## MoIr$_2$ [Cmcm], (010) slab, film thickness 14.3 Å
DFT (PBEsol) results
DOS near E$_F$ (about ±0.2 eV): 0.978 states/eV per atom

## V$_3$S$_4$ (trivanadium tetrasulfide) [C2/m], (010) slab, film thickness 7.9 Å
DFT-LDA results
remark: not the ground state
DOS near E$_F$ (about ±0.2 eV): 0.871 states/eV per atom
spin polarization near E$_F$: 26.01 %
maximum local spin moment: 1.644 μB

## TaNb$_5$Ru$_6$ [Immm], (010) slab, film thickness 10.3 Å
BEEF-vdW results
DOS near E$_F$ (about ±0.2 eV): 0.727 states/eV per atom

## Ti4TaMn [C2/m]
optPBE-vdW results
DOS near E$_F$ (about ±0.2 eV): 0.975 states/eV per atom

## Nb$_3$W$_3$Mo$_2$ [Immm]
optB88-vdW results
DOS near E$_F$ (about ±0.2 eV): 0.495 states/eV per atom

## YScCu [P4/nmm], (100) surface, 11.1 Å film
HSE06 hybrid DFT results
DOS near E$_F$ (about ±0.2 eV): 0.596 states/eV per atom

## RuRh$_2$Pt [P4mm]
r2SCAN meta-GGA results
DOS near E$_F$ (about ±0.2 eV): 1.136 states/eV per atom
average band velocity magnitude at E$_F$: 4.564 10⁵ m/s

## Ir2Si [Pnma], (001) surface, 15.3 Å film
HSE06 hybrid DFT results
DOS near E$_F$ (about ±0.2 eV): 0.386 states/eV per atom

## VRuNiGa [I-4m2], (100) surface, 7.6 Å film
DFT-LDA results
DOS near E$_F$ (about ±0.2 eV): 0.867 states/eV per atom

## AuZn$_5$ [P2$_1$/m], (010) slab, film thickness 16.0 Å
HSE06 hybrid DFT results
DOS near E$_F$ (about ±0.2 eV): 0.251 states/eV per atom

## HfTaSi$_2$C$_4$ [P3m1]
DFT (PBEsol) results
DOS near E$_F$ (about ±0.2 eV): 0.373 states/eV per atom
Voigt–Reuss–Hill shear modulus: 59.70 GPa
E$_{Hill}$: 162.3 GPa
single-crystal elastic constant C11: 323.9 GPa
single-crystal elastic constant C12: 111.7 GPa
single-crystal elastic constant C13: 122.8 GPa

## CuSe2 [P63/mmc], (0001) surface, 9.7 Å film
DFT (PBEsol) results
DOS near E$_F$ (about ±0.2 eV): 0.903 states/eV per atom

## Y$_2$ScTe$_2$ [P4/mbm]
r2SCAN meta-GGA results
DOS near E$_F$ (about ±0.2 eV): 0.813 states/eV per atom

## LaNiRuGe$_2$ [I-4m2], (100) slab, film thickness 10.2 Å
DFT-LDA results
DOS near E$_F$ (about ±0.2 eV): 0.484 states/eV per atom

## Au2InSn [Pmmn]
r2SCAN meta-GGA results
DOS near E$_F$ (about ±0.2 eV): 0.317 states/eV per atom

## Hf2TaSi2 [P4/mbm]
r2SCAN meta-GGA results
DOS near E$_F$ (about ±0.2 eV): 0.336 states/eV per atom